With MACE-MPA-0 (machine-learned potential), we obtain for a (001) slab of Ta2O5 (C2/m) (13.8 Å film) an E_surf of 0.81 J/m2.